We ran G0W0@r²SCAN on ZnGeTe2 in P3m1 and found that its p-type Fermi surface complexity factor Nv*K* from G0W0 is 5.0, its mh* (G0W0, lightest direction) is 0.38 m_0, its maximum directional hole effective mass (G₀W₀) is 0.94 m_0, its assured G₀W₀ valence-band complexity factor is 5.0 and its assured G0W0 hole DOS effective mass is 1.40 m_0.
We ran G0W0@r²SCAN on HfRa2O4 in I4/mmm and found that its p-type Fermi surface complexity factor Nv*K* from G0W0 is 4.8, its mh* (G0W0, lightest direction) is 0.77 m_0, its maximum directional hole effective mass (G₀W₀) is 2.06 m_0, its assured G₀W₀ valence-band complexity factor is 1.4 and its assured G0W0 hole DOS effective mass is 1.42 m_0.
When BiAlMgTe in R3m is calculated with G0W0@r²SCAN, the p-type Fermi surface complexity factor Nv*K* from G0W0 is 2.9, the mh* (G0W0, lightest direction) is 0.09 m_0, the maximum directional hole effective mass (G₀W₀) is 3.72 m_0, the assured G₀W₀ valence-band complexity factor is 2.9 and the assured G0W0 hole DOS effective mass is 0.27 m_0.
When TiHfBa2O6 in Fm-3m is calculated with G0W0@r²SCAN, the p-type Fermi surface complexity factor Nv*K* from G0W0 is 4.8, the mh* (G0W0, lightest direction) is 1.93 m_0, the maximum directional hole effective mass (G₀W₀) is 1.93 m_0, the assured G₀W₀ valence-band complexity factor is 3.7 and the assured G0W0 hole DOS effective mass is 4.16 m_0.
We ran G0W0@r²SCAN on Ge2O3 in R-3c and found that its p-type Fermi surface complexity factor Nv*K* from G0W0 is 1.3, its mh* (G0W0, lightest direction) is 0.24 m_0, its maximum directional hole effective mass (G₀W₀) is 0.88 m_0, its assured G₀W₀ valence-band complexity factor is 1.3 and its assured G0W0 hole DOS effective mass is 0.55 m_0.
When SnO2 in Pbcn is calculated with G0W0@r²SCAN, the p-type Fermi surface complexity factor Nv*K* from G0W0 is 2.8, the mh* (G0W0, lightest direction) is 1.13 m_0, the maximum directional hole effective mass (G₀W₀) is 8.47 m_0, the assured G₀W₀ valence-band complexity factor is 2.7 and the assured G0W0 hole DOS effective mass is 4.54 m_0.
We ran G0W0@r²SCAN on 2H-SiC in P63mc and found that its p-type Fermi surface complexity factor Nv*K* from G0W0 is 1.7, its mh* (G0W0, lightest direction) is 1.10 m_0, its maximum directional hole effective mass (G₀W₀) is 1.34 m_0, its assured G₀W₀ valence-band complexity factor is 1.7 and its assured G0W0 hole DOS effective mass is 1.67 m_0.